DFT results

Crystal & Space group & System & Method & Remark & Result \\
\hline
ReNiSn & P4/nmm, no. 129 & - & PBEsol+DMFT & - & largest local d moment surviving at long times in the paramagnet 0.058 Bohr magnetons; largest instantaneous d-electron local moment 1.020 Bohr magnetons; quasiparticle mass enhancement 1.080 \\
CoPd4Ni2Cu & P4mm, no. 99 & - & PBEsol+DMFT & - & largest local d moment surviving at long times in the paramagnet 1.848 Bohr magnetons; largest instantaneous d-electron local moment 1.979 Bohr magnetons \\
MnCo4In3 & R-3m, no. 166 & +1.5% biaxial strain in the (0001) plane & PBEsol+DMFT & - & largest local d moment surviving at long times in the paramagnet 3.636 Bohr magnetons; largest instantaneous d-electron local moment 3.778 Bohr magnetons \\
NiSeO3 (nickel selenite) & Pnma, no. 62 & -4.5% biaxial strain in the (001) plane, other dimensions held & PBEsol+DMFT & not the ground state & largest local d moment surviving at long times in the paramagnet 1.870 Bohr magnetons; largest instantaneous d-electron local moment 1.907 Bohr magnetons \\
PdSn & P6/mmm, no. 191 & - & PBEsol+DMFT & - & largest local d moment surviving at long times in the paramagnet 0.009 Bohr magnetons; largest instantaneous d-electron local moment 0.686 Bohr magnetons; quasiparticle mass enhancement 1.012 \\
MnFe2SiGe & P2/m & - & PBEsol+DMFT & - & largest local d moment surviving at long times in the paramagnet 3.049 Bohr magnetons; largest instantaneous d-electron local moment 3.314 Bohr magnetons \\
AlB2-type chromium diboride & P6/mmm, no. 191 & +3% biaxial strain in the (0001) plane, other dimensions held & PBEsol+DMFT & - & largest local d moment surviving at long times in the paramagnet 0.948 Bohr magnetons; largest instantaneous d-electron local moment 2.098 Bohr magnetons; quasiparticle mass enhancement 2.100 \\
Co4Ag3 & R-3m & -1.5% uniaxial strain along [11-20] & PBEsol+DMFT & - & largest local d moment surviving at long times in the paramagnet 1.161 Bohr magnetons; largest instantaneous d-electron local moment 1.740 Bohr magnetons; quasiparticle mass enhancement 3.251 \\
MgCrBr6 & R-3, no. 148 & - & PBEsol+DMFT & - & largest local d moment surviving at long times in the paramagnet 2.755 Bohr magnetons; largest instantaneous d-electron local moment 3.089 Bohr magnetons \\
FePt6Cu & I4/mmm, no. 139 & - & PBEsol+DMFT & - & largest local d moment surviving at long times in the paramagnet 2.869 Bohr magnetons; largest instantaneous d-electron local moment 3.035 Bohr magnetons \\
GdCo2Ge2 & I4/mmm, no. 139 & +4.5% shear strain between [001] and [100] & PBEsol+DMFT & - & largest local d moment surviving at long times in the paramagnet 0.189 Bohr magnetons; largest instantaneous d-electron local moment 1.413 Bohr magnetons; quasiparticle mass enhancement 1.322 \\
ScPd3B & Pm-3m, no. 221 & - & PBEsol+DMFT & - & largest local d moment surviving at long times in the paramagnet 0.016 Bohr magnetons; largest instantaneous d-electron local moment 0.775 Bohr magnetons; quasiparticle mass enhancement 1.017 \\
RbKMoCl4Br2 & C2, no. 5 & +1.2% uniaxial strain along [001] & PBEsol+DMFT & - & largest local d moment surviving at long times in the paramagnet 1.860 Bohr magnetons; largest instantaneous d-electron local moment 2.277 Bohr magnetons \\
InMnVF6 & P312 & - & PBEsol+DMFT & - & largest local d moment surviving at long times in the paramagnet 4.913 Bohr magnetons; largest instantaneous d-electron local moment 4.921 Bohr magnetons \\
MnPtAl & P6_3/mmc, no. 194 & - & PBEsol+DMFT & - & largest local d moment surviving at long times in the paramagnet 3.634 Bohr magnetons; largest instantaneous d-electron local moment 3.768 Bohr magnetons \\
2H-barium nickelate & P6_3/mmc, no. 194 & - & PBEsol+DMFT & - & largest local d moment surviving at long times in the paramagnet 0.027 Bohr magnetons; largest instantaneous d-electron local moment 1.178 Bohr magnetons \\